Computed values

Within r2SCAN, an O atom (bonded to 1 In and 2 Ga; 2.88 Å from the defect) at an O vacancy (charge +2; the missing O was bonded to 2 In and 2 Ga; nearest metals In at 2.2 Å, Ga at 2.4 Å, In at 2.5 Å, Ga at 2.6 Å and Ga at 3.4 Å) in amorphous ternary oxide containing indium and gallium in a mole ratio of 3 to 1 (remark: such values missed their lab check; a learned potential made the glass; includes a lasting rearrangement of the glass) is found to have a C_Q(¹⁷O) of 4.91 MHz and a quadrupolar asymmetry of 0.45.

the reaction NH3* → NH2* + H* on Mo(321) was studied in non-spin-polarized r2SCAN+rVV10//rev-vdW-DF2 in VASP (remark: the same calculation in rev-vdW-DF2 missed its lab check; these minima needn't be the lowest), where its ETS − E_min, with min the local minimum just before the transition state equals 0.616 eV and its intrinsic reverse barrier from the local minimum adjoining the transition state on the product side equals 2.095 eV.